monoclinic Sc₆Se₅S (space group C2/m), neutral scandium monovacancy (site 2 of 2), 36-atom host supercell
functional: r2SCAN meta-GGA
average outward displacement of the defect's nearest neighbors: 0.012 Å
greatest distance moved by any host atom: 0.247 Å

tetragonal Sr₈AuAs₅ (space group I4̄), neutral arsenic monovacancy (site 2 of 2), 28-atom host supercell
functional: r2SCAN meta-GGA
average outward displacement of the defect's nearest neighbors: 0.093 Å
greatest distance moved by any host atom: 0.269 Å

rhombohedral Mg₂Cd₂Zn₃O₇ (space group R3m), neutral magnesium monovacancy (site 1 of 2), 42-atom host supercell
functional: r2SCAN meta-GGA
average outward displacement of the defect's nearest neighbors: 0.378 Å
greatest distance moved by any host atom: 0.401 Å

Pb4Cd2Se5Te (space group P-3m1), neutral Pb vacancy (site 2 of 2), 36-atom cell
functional: r2SCAN meta-GGA
average outward displacement of the defect's nearest neighbors: 0.057 Å
greatest distance moved by any host atom: 0.147 Å